orthorhombic Li₃AgTe₂ (Cmcm, #63), interstitial H atom (Hᵢ)
functional: the study of a defect (r²SCAN, against HSE06's band edges)
E_f(defect) at E_F = (E_V + E_C)/2 for the most favorable chemical potentials: 1.95 eV
formation energy of H_i⁺ at the VBM: 1.10 eV

PbZnF6 (R-3)
functional: HSE06
calculated bandgap energy: 4.1 eV

tetragonal strontium gallium tantalate (I4/m, #87), neutral O vacancy defect (VO)
functional: r2SCAN
net moment change per monovacancy (ΔM_vac): 0.00 μB

CaFe2O4-type BaGd₂O₄
functional: r2SCAN
formation energy from the elements: -3.5 eV per atom

3-micrometer layer of the 2H polytype of AlN with 1 × 10¹⁶ dopant atoms/cm³
functional: PBE bands corrected to HSE06 with PBE electron-phonon scattering, in energy-diffusion and device equations
breakdown voltage (BV): 1940 V
maximum electric field at breakdown: 6.74 MV/cm

SnS with Li impurities at 10^18.82 cm⁻³, grown at 350 °C under conditions corresponding to 1 on a scale from anion-poor (0) to anion-rich (1)
functional: r²SCAN
remark: an upper limit
log10 of the number of compensating elementary charges per cm³: 12

orthorhombic Li₂CdCl₄ (Imma, #74)
functional: r2SCAN
depth of the in-gap state of the self-trapped hole: 2.89 eV
self-trapping energy E_ST of a hole: 1.01 eV
energy barrier for small-polaron hopping of holes: 0.21 eV

B impurity in strained Si(001) under As (ε = +3%, Δμ_As = −0.06 eV)
functional: r2SCAN
surface energy γ: 0.589 J/m²
clearing threshold in Δμ: -0.896 eV
surface stress (mean): 2.00 N/m
separation from the nearest phase boundary: 0.77 eV
segregation energy ΔE_seg: 0.0942 eV

monoclinic CsSiHS (P2₁/m, #11)
functional: HSE06
calculated minimum direct energy gap: 1.93 eV

Th3WN6 (R-3m)
functional: r2SCAN
formation energy from the elements: -1.0 eV per atom

monoclinic Ba₂Ni₂Ga₃Si (Cm, #8)
functional: r2SCAN
magnetic moment per atom: 0.0 μB/atom

hexagonal BaAu₂(0001) slab (P6/mmm, #191)
functional: PBE
surface energy: 0.6 J/m²